Crystal	Space group	Case	Method	Remark	Static dielectric constant
Cu3S2TaTe2	No. 35	at p = 4 GPa	r²SCAN	-	8.4
BrClFr	No. 12	at p = 3 GPa	r²SCAN	-	8.2
K2Ba2AsP	P-4m2	-	GGA-PBEsol	doubtful	10.6
ordered In0.5Ga0.25Al0.25P	No. 8	-	r²SCAN	-	11.5
MgZn3Se4	P-4m2	-	GGA-PBEsol	-	9.5
I5KLi3Tl	No. 8	-	GGA-PBEsol	-	11.3
ZnCN2	R-3m	-	GGA-PBEsol	-	16.4
MgCdZnS3	R3m	-	r²SCAN	-	8.1
antifluorite CMg2	-	biaxial ε_∥ = +1.5%, (001) plane	r²SCAN+D4	-	16.0
Zn3SSeTe	Cm	+3.38% shear strain between [001] and [010]	r²SCAN	-	9.8
FMgO4PSr	No. 15	constrained to the CaMgPO4F lattice	GGA-PBEsol	-	11.0
InLiO2	No. 122	-	r²SCAN	-	7.8
AsNa3Se4	No. 121	constrained to the Na3SbSe4 lattice	GGA-PBEsol	-	7.8
zircon-type O4ScV	No. 141	at p = 6 GPa	GGA-PBEsol	-	15.5
BeCdZnS3	Cm	-	r²SCAN	-	8.7
cubic AlH6K2Li	-	-	r²SCAN+D3(BJ)-ATM	-	8.5
Cl5FGaTl	No. 1	-	GGA-PBEsol	doubtful	18.8
I2OSr2	No. 72	biaxial ε_∥ = -1%, (100) plane	GGA-PBEsol	-	10.1
O2SrZn	No. 152	-	r²SCAN+D3(BJ)	-	14.1
SrInGaSe4	I222	-	r²SCAN	-	11.7
CuAl3P2Se2	P-4m2	+2% biaxial strain in the (001) plane, other dimensions held	r²SCAN	doubtful	9.5
ordered Mg0.4Cd0.2Zn0.4O	No. 160	-	GGA-PBEsol	doubtful	8.8
As2Cu3K2Rb	No. 166	-	DFT-LDA	doubtful	12.3
Rb2SeBr4	I4/mmm	-	GGA-PBEsol	-	7.0